Within r²SCAN+rVV10, Se5 Y1 [Cmcm] is found to have a volume of 27.4 Å^3/atom.
LiPd [P-6m2] was studied in GGA-PBEsol, where its smallest principal value of the phonon-limited resistivity tensor at 300 K equals 2.78 μΩ cm, its resistivity anisotropy ρ_max/ρ_min equals 3.46, its electron-phonon resistivity at 77 K in the Ziman approximation equals 0.55 μΩ cm, its phonon-limited (1/ρ)(dρ/dT) at T = 300 K equals 0.370 % per K, its Drude transport lifetime τ_tr at T = 300 K equals 33.6 fs and its PBEsol plasma energy equals 6.32 eV.
Within r²SCAN, Cs2 F6 Ru1 Tl1 [Fm-3m] is found to have an absorption length at 30.4 nm (TDDFT) of 21.0 nm, an absorption length at 58.4 nm (TDDFT) of 10.3 nm, a TDDFT reflectance at 30.4 nm of 0.58 % and a TDDFT reflectance at 58.4 nm of 6 %.
Bi2 Cl1 La1 O4 [P4/mmm] was studied in r²SCAN+rVV10, where its bulk modulus B equals 76 GPa.
Within r²SCAN, the O3 Pb1 V1(101) surface [P4mm] (remark: may be polar) is found to have a surface energy of 0.70 J/m^2.
antiperovskite Mg3SbN was studied in r²SCAN, where its volume equals 16.4 Å^3/atom.
Cu3 Sc2 [I4/mmm] was studied in r²SCAN, where its net magnetic moment μ equals 0.00 μ_B/atom.
Mn1 U1 [I213] was studied in r²SCAN, where its formation energy equals 0.10 eV atom⁻¹.
Tl2SiSe3 [P-1] was studied in Boltzmann equation in r²SCAN+rVV10, where its average frequency-normalised phonon linewidth at 300 K (Boltzmann transport, r2SCAN) equals 8.54 %.
Within GGA-PBEsol, the Al5 O8 Zn1(311) surface [F-43m] (remark: perhaps lowered by a distortion) is found to have a surface energy of 0.31 J/m^2.
Cd4TeSe3 [I-42m] (temperature: 300) was studied in r²SCAN+rVV10, where its largest principal value of the r2SCAN BTE lattice thermal conductivity tensor at 300 K equals 3.87 W/m-K, its isotopically pure average lattice thermal conductivity at 300 K (r2SCAN, BTE) equals 3.89 W/m-K, its four-phonon contribution to the total scattering rate of heat-carrying phonons at 300 K (BTE, r2SCAN) equals 30.6 %, its thermal-conductivity-weighted median phonon mean free path at 300 K from r2SCAN BTE calculations equals 131.9 nm, its BTE-calculated LTC along the a axis at 300 K using r2SCAN equals 3.87 W/m-K and its component of the lattice thermal conductivity tensor along b at 300 K (DFT-r2SCAN, BTE) equals 3.87 W/m-K.
F1 Na1 O4 S1 Zn1 [C2/c] was studied in r²SCAN, where its computed E_g equals 5.32 eV.
Experimentally, Na4Sn (phase not stated) has a formation enthalpy of -0.182 eV/atom (298 K). Within r²SCAN, Na4Sn [I4/m] is found to have a formation energy of -0.18 eV atom⁻¹.
CaBi2 [Cmcm] was studied in r²SCAN, intrinsic part, bands filled at 300 K, where its unconventional spin Hall conductivity (r²SCAN, spin polarisation along the spin flow) equals 309 ħ/e S/cm and its spin Hall conductivity (r2SCAN) equals 398 ħ/e S/cm.
Within r²SCAN+rVV10, the (10-1) surface of Bi2ScS4Br [P21/m] is found to have an ionization potential (IP) of 6.51 eV.
Within r²SCAN with independent particles and HSE06's gap, ordered Sr0.5Ca0.5O2 [C2] (gap: HSE06, wavelength: 589, thickness: 500) is found to have a spread in the absorption edge across light polarizations of 0.21 eV, an absorption coefficient at 589 nm of 0.00 per μm, a maximum theoretical power conversion efficiency (PCE) of a solar absorber layer 500 nm thick of 0.0 %, an electronic contribution to the relative permittivity at the independent-particle level of 2.97 and an Abbe number of 50.0.
CaNb4O10 [P1] was studied in r²SCAN, where its BTE-calculated LTC along the a axis at 300 K using r2SCAN equals 3.47 W/m-K, its component of the lattice thermal conductivity tensor along b at 300 K (DFT-r2SCAN, BTE) equals 3.65 W/m-K, its c-axis lattice thermal conductivity at 300 K from the Boltzmann transport equation with r2SCAN equals 3.05 W/m-K, its thermal-conductivity-weighted median phonon mean free path at 300 K from r2SCAN BTE calculations equals 23.5 nm, its isotopically pure average lattice thermal conductivity at 300 K (r2SCAN, BTE) equals 3.32 W/m-K and its four-phonon contribution to the total scattering rate of heat-carrying phonons at 300 K (BTE, r2SCAN) equals 11.9 %.
Within r²SCAN+U, Nb1 Ni1 O3 [P-1] is found to have a formation energy of -2.18 eV atom⁻¹.
Within G0W0@PBEsol, Cr1 Ru3 [P63/mmc] (start: PBEsol) is found to have an electron lifetime at 2 eV (G0W0 on PBEsol) of 4.8 fs, an electron inelastic mean free path at 2 eV (G0W0 on top of PBEsol) of 1.5 nm, a G0W0/PBEsol hot-hole lifetime at 2 eV of 5.4 fs, an inelastic mean free path λ_h for holes at 2 eV from one-shot GW with a PBEsol starting point of 1.4 nm and an electron inelastic mean free path at 5 eV (G0W0 on top of PBEsol) of 1.5 nm.
C2 Fe1 Mg1 [Amm2] was studied in GGA-PBEsol (remark: the magnetic order is undecided), where its maximum on-site magnetic moment equals 0.85 μB, its J_s equals 0.00 T, its Fermi-level spin polarization magnitude equals 0.00 % and its magnetic energy difference ΔE = E_other − E_FM (lowest-energy other order) equals -4 meV per magnetic atom.
Ag1 Sn1 Y1 [P63mc] was studied in r²SCAN, where its bulk modulus B equals 78 GPa.
Within r²SCAN+rVV10, Cd2 Mg1 Te3 [Cc] is found to have a formation energy of -0.69 eV atom⁻¹.
Within r²SCAN, CaInO(BO3) [Pnma] is found to have a volume of 12.1 Å^3/atom.
Within r²SCAN, the Nb2 O3(201) surface [C2/c] is found to have an electron work function of 4.50 eV.